{"compound": "SnGeSb4Se8", "space_group": "Cm", "system": "+3% biaxial strain parallel to (010), zero out-of-plane strain", "method": "DFT-r2SCAN", "energy relative to the unstrained cell [meV/atom]": 6.817, "mean in-plane stress, positive in tension [GPa]": 1.177}
{"compound": "ordered AlAs0.5P0.5", "space_group": "P-4m2", "system": "uniaxial [110] strain of -1%", "method": "DFT-HSE06", "remark": "doubtful: it includes the strain energy of another functional's geometry", "energy relative to the unstrained cell [meV/atom]": 0.625}
{"compound": "beta-Si3N4", "space_group": "P63/m", "system": "+4.5% shear strain between [0001] and [11-20]", "method": "GFN1-xTB (tight binding)", "energy relative to the unstrained cell [meV/atom]": 5.118, "shear stress [GPa]": 3.213}
{"compound": "Ag2Mg2CO", "space_group": "R3m", "system": "+1.6% biaxial strain parallel to (0001), zero out-of-plane strain", "method": "SevenNet-l3i5 (machine-learned potential)", "energy relative to the unstrained cell [meV/atom]": 3.581, "mean in-plane stress, positive in tension [GPa]": 2.152}
{"compound": "CdO", "space_group": "F-43m", "system": "-1% isotropic strain within the (110) plane", "method": "DFT (LDA)", "energy relative to the unstrained cell [meV/atom]": 0.987, "mean in-plane stress, positive in tension [GPa]": -0.989}
{"compound": "Ge2Bi2SeTe4", "space_group": "Cm", "system": "+3% biaxial strain parallel to (001), zero out-of-plane strain", "method": "DFT-PBEsol", "energy relative to the unstrained cell [meV/atom]": 13.87, "mean in-plane stress, positive in tension [GPa]": 2.367}
{"compound": "Hg5Zn3S7Se", "space_group": "P3m1", "system": "-1% isotropic strain within the (11-20) plane", "method": "PET-MAD-S 1.6 (machine-learned potential)", "energy relative to the unstrained cell [meV/atom]": 1.261, "mean in-plane stress, positive in tension [GPa]": -0.843}
{"compound": "rock-salt PbTe", "space_group": "Fm-3m", "system": "+1.5% uniaxial strain along [111]", "method": "GFN1-xTB (tight binding)", "energy relative to the unstrained cell [meV/atom]": 0.890, "uniaxial stress, positive in tension [GPa]": 0.634}
{"compound": "Y5Pb3", "space_group": "P63/mcm", "system": "+2% isotropic strain within the (10-10) plane", "method": "PET-OMAD-S (machine-learned potential)", "energy relative to the unstrained cell [meV/atom]": 7.597, "mean in-plane stress, positive in tension [GPa]": 2.072}
{"compound": "ScGe2SbSe5", "space_group": "P3m1", "system": "-2.25% isotropic strain within the (0001) plane", "method": "rev-vdW-DF2", "energy relative to the unstrained cell [meV/atom]": 8.383, "mean in-plane stress, positive in tension [GPa]": -2.499}
{"compound": "Ge2N2O", "space_group": "Cmc21", "system": "+3% biaxial strain in the (001) plane", "method": "PET-OMAD-S (machine-learned potential)", "energy relative to the unstrained cell [meV/atom]": 15.05, "mean in-plane stress, positive in tension [GPa]": 6.074}
{"compound": "ordered AlP0.75As0.25", "space_group": "Cm", "system": "+2.4% isotropic strain within the (001) plane", "method": "MACE-MPA-0 (machine-learned potential)", "energy relative to the unstrained cell [meV/atom]": 10.62, "mean in-plane stress, positive in tension [GPa]": 3.282}